Computed values

Within VASP (PBEsol) with Borisov's relation, copper–zirconium alloy (Zr content: 0.15%, grain size: 200 nm, boundary type: Σ5(310)) is found to have an activation energy of the metal in the covered boundary of 1.60 eV, a solute left in the grains of 0.094 at%, a segregation energy of -1.75 eV and a log10 of the lifetime in hours of 6.43.